Computed values

6H-zinc sulfide, ε = +3% along [112̄0], all other strain components zero by GGA-PBEsol → CBM effective mass 0.16 m_e [experiment: unstrained ZnS (phase not stated): electron mass 0.28 m_e (300 K)]